First-principles data

With PBE+D3(BJ), we obtain for the (112̄0) face of Si₂CGe (space group R3m) (5.1 Å film) (remark: doubtful: it includes the strain energy of another functional's geometry) a surface formation energy of 0.98 J/m^2. With GGA-PBEsol, we obtain for the (010) face of SnGeSb₂Se₂Te₃ (space group Cm) (11.8 Å film) a surface formation energy of 0.21 J/m^2.